Calculated properties

Eu4AgAs [#65]
functional: r²SCAN+D3(BJ)
remark: doubtful
density of electronic states g(E) within roughly 0.2 eV on either side of the Fermi level: 0.852 states/eV per atom

Sn3GeS2Se6 [#156], biaxially strained by +1.6% in the (0001) plane
functional: HSE06+D3(BJ)
calculated energy band gap: 0.72 eV

Ca2O5I [#5]
functional: PBEsol
softest optical mode frequency at q = 0 (negative if unstable): 148.5 cm^-1

wurtzite InSb [#186], under uniaxial strain of +0.75% in the [0001] direction
functional: PET-OMat-S (machine-learned potential)
softest optical mode frequency at q = 0 (negative if unstable): 30.99 cm^-1

Si2SeO3 [C2]
functional: PBEsol
hole eff. mass (directional harmonic avg.): 2.202 mₑ
Hill-averaged shear modulus G_H: 27.06 GPa
VRH Young's modulus: 61.30 GPa
maximum zone-centre phonon frequency ω_max of the modelled cell: 1038 cm^-1
ν (Hill average): 0.133
polycrystalline longitudinal sound velocity: 4.707 km/s

Sr6Mg3ZnCu2 [#65]
functional: PBEsol
polycrystalline longitudinal sound velocity: 3.612 km/s
S-wave velocity of the polycrystalline material: 2.107 km/s
Debye temperature Θ_D from the average sound velocity: 223.3 K

W3Ru [#223]
functional: rMS-RPBEl
volume: 15.4 A^3/atom

Hf3ZrN4 [Pmmm]
functional: HSE06
heat of formation: -1.79 eV/atom